First-principles data

[r2SCAN-L] ordered Hg0.5Zn0.5S (Pmn2_1): ΔEf = -0.5 eV atom⁻¹
[vdW-DF2] Sn2GePb7 (R3m) (remark: doubtful: it includes the strain energy of another functional's geometry): ΔEf = 0.2 eV atom⁻¹
[r2SCAN+rVV10] Yb2ScInO (P4/mmm): ΔEf = -1.7 eV atom⁻¹
[optB88-vdW] Ga3Ni3Ru2FeMn3 (Imm2) (remark: doubtful: it includes the strain energy of another functional's geometry): ΔEf = -0.2 eV atom⁻¹
[BLYP] Mg2PbGeP4 (I-4): ΔEf = -0.3 eV atom⁻¹
[optB86b-vdW] ThMgBr6 (C2/m) (remark: doubtful: it includes the strain energy of another functional's geometry): ΔEf = -1.9 eV atom⁻¹
[optB88-vdW] LaYO3 (R32) (remark: doubtful: it includes the strain energy of another functional's geometry): ΔEf = -3.8 eV atom⁻¹
[DFT (PBEsol)] SrSiTeO6 (P-6c2): ΔEf = -2.2 eV atom⁻¹